Computed values

HSE06 on r2SCAN geometries run on In-Ga-Zn oxide (amorphous, 3:2:1 metal atomic ratio), Zn atom (bonded to 5 O; 3.97 Å from the defect) at interstitial H (charge +1; as a hydroxyl; nearest metals Ga at 2.4 Å, Zn at 2.7 Å, In at 2.7 Å, Ga at 2.8 Å and In at 3.2 Å) (remark: such values missed their lab check; a learned potential made the glass) finished: ⁶⁷Zn quadrupole coupling C_Q (eQV_zz/h) = -14.7 MHz
DFT-r2SCAN run on an N vacancy near the interface of Al2SiO5 on GaN(0001), 4.1 Å into the GaN from interface 1, the Ga face, (0001), of GaN against Al2SiO5, total charge +2, reaction: H in the N vacancy → the vacancy + H on a nearby anion (remark: one path at one site in one model; only H's modes are counted; not checked against measurements) finished: ZPE(TS) − ZPE(initial state), H isotope = 0.000 eV, zero-point energy of the transition state minus that of the reactant state, with deuterium = 0.000 eV, zero-point energy correction to the reverse barrier for hydrogen = -0.156 eV, zero-point vibrational energy correction to the reverse activation barrier, deuterium isotope = -0.110 eV, ZPE correction to the reaction energy (H) = 0.155 eV, ΔE_ZPE (reaction, D) = 0.110 eV
ωB97M-V/SMD//B3LYP-D4 run on aqueous Hf-O scission with OH⁻ as the etching species (Hf(OH)3-OHf(OH)3 cluster for HfO2), hydrolysis in 1 M etchant with 6 extra explicit solvent waters (remark: this method missed its lab check; includes the metal's uptake of water; the metal may hold too few waters; forms with a further bridge, which can be much lower, were left out) finished: G(reactant complex) − G(separated reactants) at 25 °C = -164.0 kJ mol⁻¹, relative Gibbs free energy of the Hf–O cleavage TS at 25 °C (separated reactants = 0) = -113.1 kJ mol⁻¹, ΔG of the product complex vs. separated reactants (25 °C) = -141.4 kJ mol⁻¹
LAK on r2SCAN geometries run on a-InZnO (In:Zn = 1:3), O atom (bonded to 1 In and 3 Zn; 3.49 Å from the defect) at an O vacancy (charge +2; the missing O was bonded to 1 In and 3 Zn; nearest metals Zn at 2.4 Å, In at 2.4 Å, Zn at 2.5 Å, Zn at 2.7 Å and Zn at 2.9 Å) (remark: such values missed their lab check; a learned potential made the glass) finished: C_Q(¹⁷O) = 4.05 MHz
DFT-r2SCAN run on a-GaZnO (Ga:Zn = 1:1), Ga atom (bonded to 4 O; 3.24 Å from the defect) at an O vacancy (charge +2; the missing O was bonded to 1 Ga and 3 Zn; nearest metals Ga at 2.1 Å, Zn at 2.7 Å, Zn at 2.8 Å, Zn at 2.9 Å and Ga at 3.2 Å) (remark: such values missed their lab check; a learned potential made the glass; includes a lasting rearrangement of the glass) finished: ⁷¹Ga quadrupolar coupling constant C_Q = -8.1 MHz, EFG tensor asymmetry = 0.87
rev-vdW-DF2//r2SCAN+rVV10 run on Si0.5Ge0.5(100)-(2×1), with one H on each dimer atom, etch step (*Ge)(*Si)(*SiH)GeF + HF(g) + H2O(g) → (*Ge)(*Si)GeF2 + *SiH2 + H2O(g) (HF breaking the Ge-Si dimer bond, with H2O as the proton's relay), at the Ge that starts bonded to F at 1.77, Si at 2.40, Si at 2.46 and Ge at 2.44 Å, whose 2.46 Å bond breaks, 1.22 nm² cell (remark: r2SCAN+rVV10 missed its lab check on barriers; one random arrangement of the alloy) finished: energy barrier from the adsorbed reactants to the transition state = 1.42 eV, ΔE‡ measured from the separated reactants = 0.48 eV, transition-state energy relative to the adsorbed products = 1.43 eV
HSE06 at r2SCAN's lattice run on zinc blende GaP, P on the Ga site, charge +1, Td symmetry, local vibrational mode: the 2nd highest of 2, 3-fold degenerate, in a phonon gap (remark: its lab check passed, but had no case like this; the cell may be too small) finished: harmonic wavenumber for a supercell of 64 lattice sites with single-k-point sampling = 274 cm⁻¹
PBE0-D3(BJ) on r2SCAN+rVV10 geometries run on amorphous Ga2O3, reaction Ga-O + NH3 → Ga-NH2 + H-O of one molecule with one Ga-O bond, at one 1.84 Å bond picked as typical, with the attacked Ga bonded to 4 O, and the leaving O to 3 Ga at angles of 114° and 114° to the bond (remark: the same calculation in r2SCAN+rVV10 missed its lab check on reaction energies; a learned potential made the glass; other bonds change too; the search is unsure in glasses with a metal; the attacked bond doesn't fully break; includes a lasting rearrangement of the glass) finished: reaction energy relative to the gas-phase molecule and the pristine glass (negative = exothermic) = 1.26 eV